Task: estimate the DFT (PBE) result for a sheet of Ti2Se3S3 (on the lattice of Hf2Se3S3) (remark: doubtful).
Answer: valence band maximum below the vacuum level 5.37 eV

Q: What does HSE06 hybrid DFT give for a nanosheet of cuprous bromide (CuBr)?
A: The valence band maximum below the vacuum level is 6.37 eV.

Q: What does revPBE+D3(BJ) give for a sheet of BN?
A: The valence band maximum below the vacuum level is 5.73 eV.

Task: estimate the WC result for a nanosheet of MoSSe (remark: doubtful).
Answer: valence band maximum below the vacuum level 5.36 eV

Q: What does DFT (PBE) give for a sheet of NiAsS3?
A: The valence band maximum below the vacuum level is 5.11 eV.

Task: estimate the HSE06 hybrid DFT result for a nanosheet of HfSnSe4 (remark: doubtful: the step to a band edge, which was taken from another method's bands, may not hold here).
Answer: valence band maximum below the vacuum level 6.35 eV

Q: What does DFT (PBEsol) give for a nanosheet of HfPtS2Se2 (+1.6% in-plane biaxial strain) (remark: doubtful)?
A: The valence band maximum below the vacuum level is 5.81 eV.

Task: estimate the rSCAN result for a nanosheet of SnGeSeTe (remark: doubtful).
Answer: valence band maximum below the vacuum level 4.00 eV

Q: What does r2SCAN meta-GGA give for a sheet of Ga3P2N?
A: The valence band maximum below the vacuum level is 5.07 eV.

Q: What does DFT (PBEsol) give for a nanosheet of gallium monosulfide (GaS) (same cell size and shape as GaSe)?
A: The valence band maximum below the vacuum level is 6.02 eV.

Task: estimate the RPBE result for a sheet of SnSSe (remark: doubtful).
Answer: valence band maximum below the vacuum level 6.08 eV

Q: What does DFT (PBEsol) give for a nanosheet of In6Se5S (+2% uniaxial strain along the shortest lattice vector, other dimensions fixed) (remark: doubtful)?
A: The valence band maximum below the vacuum level is 6.01 eV.

Task: estimate the DFT-LDA result for a sheet of BiSbTe3.
Answer: valence band maximum below the vacuum level 5.32 eV

Q: What does RPBE give for a nanosheet of LaOBiS2?
A: The valence band maximum below the vacuum level is 5.21 eV.

Task: estimate the HSE06@PBE result for a nanosheet of In4Te2SeS (remark: doubtful).
Answer: valence band maximum below the vacuum level 5.68 eV

Q: What does DFT (PBEsol) give for a sheet of CdMnCl4?
A: The valence band maximum below the vacuum level is 6.21 eV.

Q: What does WC give for a nanosheet of boron antimonide (BSb)?
A: The valence band maximum below the vacuum level is 4.57 eV.

Task: estimate the HSE06 hybrid DFT result for a nanosheet of ReNbS2Te2 (+3.6% in-plane biaxial strain) (remark: doubtful).
Answer: valence band maximum below the vacuum level 4.64 eV

Task: estimate the DFT-LDA result for a nanosheet of calcium dichloride (CaCl2) (+1.5% in-plane uniaxial strain perpendicular to the shortest lattice vector).
Answer: valence band maximum below the vacuum level 8.22 eV

Q: What does r2SCAN meta-GGA give for a nanosheet of titanium(IV) sulfide (TiS2)?
A: The valence band maximum below the vacuum level is 6.11 eV.

Task: estimate the DFT (PBEsol) result for a sheet of Ga2SeS (remark: doubtful).
Answer: valence band maximum below the vacuum level 5.96 eV

Q: What does TPSS give for a sheet of NiBr2 (on the lattice of NiCl2)?
A: The valence band maximum below the vacuum level is 5.70 eV.

Q: What does rev-vdW-DF2 give for a nanosheet of Ge2SeTe?
A: The valence band maximum below the vacuum level is 4.47 eV.

Q: What does r2SCAN meta-GGA give for a nanosheet of cupric chloride (CuCl2) (-3% in-plane uniaxial strain perpendicular to the shortest lattice vector) (remark: doubtful)?
A: The valence band maximum below the vacuum level is 7.10 eV.